DFT results

Crystal & Symmetry & Method & Remark & Magnetic moment [μB per atom] & experiment \\
\hline
S5 Sc3 Tl1 & Pnma, orthorhombic & r2SCAN+rVV10 & - & 0.00 & - \\
Bi2 Sr4 Te1 & I4̄2d, tetragonal & r2SCANh & - & 0.00 & - \\
Hg1 Mo1 O4 & I4₁/a, tetragonal & r2SCAN+U & - & 0.00 & - \\
Ac2 Li1 Na1 O2 Te2 & P4/nmm, tetragonal & r2SCAN+rVV10 & - & 0.00 & - \\
monazite-type NdAsO₄ & - & PBE0 & 4f moments left out & 0.00 & - \\
KZn2ScSe4 & P-3m1 & HSE & - & 0.00 & - \\
Cs3 K8 Sb1 Te4 & I4/m, tetragonal & r2SCAN+rVV10 & - & 0.00 & - \\
Hf1 O4 Th1 & P2/c, monoclinic & r²SCAN & - & 0.00 & - \\
As6 Ca4 Ir7 & Im3̄m, cubic & r²SCAN & - & 0.00 & - \\
Zn11Fe6Sn6O32 & R32 & r2SCAN+U & - & 0.00 & - \\
Cu2 Mo4 O16 Sr3 & P1̄, triclinic & r2SCAN+U & - & 0.00 & - \\
Ag1 Ba3 Cd1 F3 S3 & P4̄m2, tetragonal & r²SCAN & - & 0.00 & - \\
O8 Sr6 Zr1 & Fm3̄m, cubic & r²SCAN & - & 0.00 & - \\
Nb1 O6 Ta1 Zn1 & Cm, monoclinic & r²SCAN & - & 0.00 & - \\
WBe3 & P-3m1 & r²SCAN & - & 0.00 & - \\
L12 Fe3Al & Pm-3m & r²SCAN & - & 1.80 & Fe3Al (Fm-3m): saturation moment per atom 1.3 μB \\
O1 Ti1 & Pmmn, orthorhombic & r²SCAN & the magnetic order is undecided & 0.00 & - \\
B10 Hf4 Pb1 Tl1 Zr2 & P3m1, trigonal & r²SCAN & - & 0.00 & - \\
Mg22 Sn1 Te24 & P4̄2m, tetragonal & r2SCAN+rVV10 & - & 0.00 & - \\
Au1 C3 Pt1 Ti4 & P2₁/m, monoclinic & r²SCAN & - & 0.00 & - \\
C9 Sc4 V6 & C2/m, monoclinic & r²SCAN & - & 0.00 & - \\
Be1 Mg1 O4 Sn1 & Pnma, orthorhombic & HSE & - & 0.00 & - \\
Ti2BiN & Cmcm & r²SCAN & - & 0.00 & - \\
Cs3Rb3In6Sb4Te8 & P-1 & r2SCAN+rVV10 & - & 0.00 & - \\